{"compound": "Sc2Ir3PtSi4", "space_group": "P-4m2", "method": "r²SCAN", "field gradient Vzz (Pt) [×10²¹ V/m²]": 9.99, "field gradient's asymmetry (Pt)": 0.00}
{"compound": "BeSeO3·H2O", "space_group": "P212121, no. 19", "system": "Cu_Be center", "method": "HSE06", "transition level below conduction band (-2/-3) [eV]": 0.02}
{"compound": "ErVO3", "space_group": "Pnma", "method": "HSE06", "remark": "4f levels left out", "calculated band gap [eV]": 2.44}
{"compound": "Sc4PtAg3", "space_group": "P4/mmm, no. 123", "method": "r²SCAN", "field gradient Vzz (Pt) [×10²¹ V/m²]": -4.94, "field gradient's asymmetry (Pt)": 0.00}
{"compound": "Rb2HgHfI6", "space_group": "R-3, no. 148", "method": "r²SCAN+rVV10", "quadrupole coupling size (Hg) [MHz]": 74.8, "highest NQR line (Hg) [MHz]": 37.4}
{"compound": "ZnWN2", "space_group": "P63mc, no. 186", "method": "GW (G0W0@HSE06)", "calculated band gap [eV]": 0.52}
{"compound": "BiInS3", "space_group": "Pnma, no. 62", "method": "HSE06 with spin–orbit coupling", "undoped Seebeck coefficient (a, 900 K) [μV/K]": -517, "undoped Seebeck coefficient (b, 900 K) [μV/K]": -708, "undoped Seebeck coefficient (c, 900 K) [μV/K]": -255}
{"compound": "Y2HfPt2", "space_group": "P4/mbm", "method": "r²SCAN", "field gradient Vzz (Pt) [×10²¹ V/m²]": 33.8, "field gradient's asymmetry (Pt)": 0.62}
{"compound": "Cu2MnGe", "space_group": "P4/mmm, no. 123", "method": "r²SCAN with spin–orbit coupling", "orbital moments (spins along c, Mn) [μB]": 0.009, "orbital moments (spins along a, Mn) [μB]": 0.007}
{"compound": "Os2OBr8", "space_group": "C2/m, no. 12", "system": "Mössbauer hyperfine parameters of 189Os", "method": "r²SCAN+rVV10", "quadrupole coupling (Os) [mm/s]": 11.25, "field gradient Vzz (Os) [×10²¹ V/m²]": 15.8, "field gradient's asymmetry (Os)": 0.83}
{"compound": "YPtGa6", "space_group": "P4/mmm", "method": "r²SCAN", "field gradient Vzz (Pt) [×10²¹ V/m²]": 9.27, "field gradient's asymmetry (Pt)": 0.00}
{"compound": "Sr2Rh4IrSn3", "space_group": "P-4m2, no. 115", "method": "r²SCAN", "quadrupole coupling size (Ir) [MHz]": 175, "highest NQR line (Ir) [MHz]": 87.3}
{"compound": "rutile SnO2", "space_group": "P42/mnm, no. 136", "system": "Gd_Sn center, in the growth that favours it most", "method": "r²SCAN with HSE06 band edges", "remark": "further charges may be stable", "formation energy with Fermi level in mid gap [eV]": 2.71}
{"compound": "α-SnWO4(010) deposited on cubic Rb2O(111)", "method": "r²SCAN+rVV10 with HSE06 band edges", "valence offset (film less substrate) [eV]": -0.25, "conduction offset (film less substrate) [eV]": -1.26}
{"compound": "Fe2Sc3B2N3", "space_group": "I4/mmm, no. 139", "method": "r²SCAN with spin–orbit coupling", "magnetic anisotropy constant [MJ/m³]": 0.0088, "magnetic anisotropy energy [meV per magnetic atom]": 0.0029}
{"compound": "Ba2Ag2CoO2Se2", "space_group": "I4/mmm, no. 139", "method": "r²SCAN shifted to the HSE06 gap", "calculated onset above band gap [eV]": 0.05, "onset of direct absorption at 10 per μm [eV]": 2.99, "direct absorption at 589 nm [per μm]": 1.8, "efficiency of an ideal solar cell 0.5 μm thick by direct absorption [%]": 21.1}